Computed values

With DFT-r2SCAN, we obtain for ZrCo3Si2 [C2/m] a net magnetic moment of 0.00 μB per atom.
Calculations on wulfenite (PbMoO4) with r²SCAN+rVV10 yield a net magnetic moment of 0.00 μB per atom.
With DFT-r2SCAN, we obtain for CoInF6 [R-3] a net magnetic moment of 0.00 μB per atom.
Calculations on Bi2MgTe4 [R-3m] with r²SCAN+rVV10 yield a net magnetic moment of 0.00 μB per atom.
Calculations on In4SbSe3 [I4/mmm] with r²SCAN+rVV10 yield a net magnetic moment of 0.00 μB per atom.
Calculations on Sr3GaN3 [P63/m] with DFT-r2SCAN yield a net magnetic moment of 0.00 μB per atom.
With DFT-r2SCAN, we obtain for Li3Pd2Ga3 [R3m] a net magnetic moment of 0.00 μB per atom.
Calculations on AgCuHgGeS4 [I-4] with DFT-r2SCAN yield a net magnetic moment of 0.00 μB per atom.
Calculations on LiCaBi [Pnma] with DFT-r2SCAN yield a net magnetic moment of 0.00 μB per atom.
Calculations on gamma-CuBr [F-43m] with DFT-r2SCAN yield a net magnetic moment of 0.00 μB per atom.
Calculations on LaZn2PN4 [I-42m] with r²SCAN+rVV10 yield a net magnetic moment of 0.00 μB per atom.
Calculations on Sc2Cu17 [R-3m] with DFT-r2SCAN yield a net magnetic moment of 0.00 μB per atom.
With r²SCAN+rVV10, we obtain for TlDyCl4 [C2/c] (remark: 4f moments left out) a net magnetic moment of 0.00 μB per atom.
Calculations on Fe5(PO4)4 [P-1] with r²SCAN+U (remark: the magnetic order is undecided) yield a net magnetic moment of 0.08 μB per atom.
Calculations on Sc4V2O9 [P-3c1] with r²SCAN+U yield a net magnetic moment of 0.00 μB per atom.
With HSEsol, we obtain for sulvanite-type Cu3TaSe4 a net magnetic moment of 0.00 μB per atom.